{"formula": "Sc2FeAuC", "sg": "P4/mmm, #123", "xc": "r2SCAN meta-GGA", "atomic volume [Å³/atom]": 15.6}
{"formula": "ZrAg2", "sg": "P6/mmm", "xc": "r2SCAN meta-GGA", "atomic volume [Å³/atom]": 18.6}
{"formula": "Ca2Cu2Al", "sg": "Immm, #71", "xc": "r2SCAN meta-GGA", "atomic volume [Å³/atom]": 21.1}
{"formula": "Au3AlSn", "sg": "C2/m, #12", "xc": "r2SCAN meta-GGA", "atomic volume [Å³/atom]": 21.2}
{"formula": "AgMgRhF6", "sg": "P-31c", "xc": "r2SCAN meta-GGA", "atomic volume [Å³/atom]": 13.8}
{"formula": "FrAgNpSe3", "sg": "Cmcm, #63", "xc": "r2SCAN+rVV10", "atomic volume [Å³/atom]": 30.6}
{"formula": "TbNiGe3", "sg": "Cmmm", "xc": "r2SCAN meta-GGA", "atomic volume [Å³/atom]": 17.9}
{"formula": "C14H15ClCuN2O7", "sg": "P-1, #2", "xc": "r2SCAN+rVV10", "atomic volume [Å³/atom]": 9.3}
{"formula": "Ba2MgSn7", "sg": "P-4m2, #115", "xc": "r2SCAN meta-GGA", "atomic volume [Å³/atom]": 32.7}
{"formula": "Bi6NpO12", "sg": "R-3", "xc": "r2SCAN meta-GGA", "atomic volume [Å³/atom]": 16.3}
{"formula": "Sr6Mg2N", "sg": "Fm-3m, #225", "xc": "r2SCAN meta-GGA", "atomic volume [Å³/atom]": 37.6}
{"formula": "Y8NiSe3S4", "sg": "R-3m, #166", "xc": "r2SCAN meta-GGA", "atomic volume [Å³/atom]": 22.5}
{"formula": "Sr2PdZn4Ga3", "sg": "P-4m2, #115", "xc": "r2SCAN meta-GGA", "atomic volume [Å³/atom]": 20.0}
{"formula": "Ba4RuRe2O12", "sg": "R-3m", "xc": "r2SCAN meta-GGA", "atomic volume [Å³/atom]": 13.7}
{"formula": "TlMnAcBr6", "sg": "P-31c, #163", "xc": "r2SCAN+U+rVV10", "atomic volume [Å³/atom]": 36.2}
{"formula": "Li4FeW2SbO12", "sg": "P1, #1", "xc": "r2SCAN+U", "atomic volume [Å³/atom]": 10.1}
{"formula": "Sc3Zn3N", "sg": "Fd-3m, #227", "xc": "r2SCAN meta-GGA", "atomic volume [Å³/atom]": 15.4}
{"formula": "Ca3RhZn2", "sg": "Pnma, #62", "xc": "r2SCAN meta-GGA", "atomic volume [Å³/atom]": 25.5}
{"formula": "Ba3Cu2PuO9", "sg": "C2/m, #12", "xc": "r2SCAN meta-GGA", "atomic volume [Å³/atom]": 13.8}
{"formula": "Cs3Pm2HoS6", "sg": "C2/m", "xc": "r2SCAN+rVV10", "atomic volume [Å³/atom]": 29.7}
{"formula": "CuSc5S8", "sg": "F-43m, #216", "xc": "r2SCAN meta-GGA", "atomic volume [Å³/atom]": 21.1}
{"formula": "Rb2KWCl8", "sg": "P-1", "xc": "r2SCAN+U+rVV10", "atomic volume [Å³/atom]": 29.8}
{"formula": "ScTiSnC", "sg": "P-3m1, #164", "xc": "r2SCAN meta-GGA", "atomic volume [Å³/atom]": 16.5}
{"formula": "Cs3SmSb2O6", "sg": "P-3m1, #164", "xc": "r2SCAN meta-GGA", "atomic volume [Å³/atom]": 22.8}
{"formula": "SrBiMn2O6", "sg": "Cm, #8", "xc": "r2SCAN+U", "atomic volume [Å³/atom]": 11.7}
{"formula": "Ca3YIn12", "sg": "P4/mmm, #123", "xc": "r2SCAN meta-GGA", "atomic volume [Å³/atom]": 25.3}
{"formula": "CoCuGe", "sg": "P4/nmm, #129", "xc": "r2SCAN meta-GGA", "atomic volume [Å³/atom]": 12.8}
{"formula": "NaPb2GaO6", "sg": "R3, #146", "xc": "r2SCAN meta-GGA", "atomic volume [Å³/atom]": 12.6}
{"formula": "Ba7Sr2", "sg": "P-31m, #162", "xc": "r2SCAN meta-GGA", "atomic volume [Å³/atom]": 66.1}
{"formula": "Mg2PtCu", "sg": "Pmmm, #47", "xc": "r2SCAN meta-GGA", "atomic volume [Å³/atom]": 15.4}
{"formula": "Y4FeGa6Ge6", "sg": "Im-3m", "xc": "r2SCAN meta-GGA", "atomic volume [Å³/atom]": 18.7}
{"formula": "Mg8Au2Ge", "sg": "Immm, #71", "xc": "r2SCAN meta-GGA", "atomic volume [Å³/atom]": 19.5}